A neutral Ca-on-Ni antisite in CaNi₂P₂ [I4/mmm] (25-atom cell, from the pure elements) was studied in MACE-MPA-0 (machine-learned potential), where its defect formation enthalpy ΔH_f equals 2.17 eV. A neutral Sc-on-Al antisite in ordered Sc₀.₇₅Al₀.₂₅N [R3̄m] (32-atom cell, from the pure elements) was studied in PET-OMat-S (machine-learned potential), where its defect formation enthalpy ΔH_f equals -1.33 eV. A neutral In-on-Ga antisite (site 3 of 4) in InGa₄AlN₆ [P3m1] (36-atom cell, from the pure elements) was studied in DFT (PBE), where its defect formation enthalpy ΔH_f equals 1.34 eV. A neutral Co vacancy in B20 CoSi [P213] (32-atom cell, Si-rich) was studied in DFT (r2SCAN) (remark: doubtful: it includes the strain energy of another functional's geometry), where its defect formation enthalpy ΔH_f equals 0.32 eV. The neutral Ge self-interstitial in diamond-cubic germanium [Fd3̄m] (32-atom cell, from the pure elements) was studied in AM05, where its defect formation enthalpy ΔH_f equals 3.29 eV. A neutral In-on-Sc antisite (site 3 of 3) in Sc6InN7 [Immm] (28-atom cell, from the pure elements) was studied in DFT (PBE), where its defect formation enthalpy ΔH_f equals 4.60 eV. A neutral In vacancy (next to 1 N) in In4NP2As [R3m] (32-atom cell, from the pure elements) was studied in PW91 (remark: doubtful: it includes the strain energy of another functional's geometry), where its defect formation enthalpy ΔH_f equals 3.61 eV. Within PET-OMAD-S+D3(BJ) (machine-learned potential), a neutral Se vacancy (site 2 of 5) in W2Mo2S3Se5 [Pm] (24-atom cell, from the pure elements) is found to have a defect formation enthalpy ΔH_f of 3.13 eV.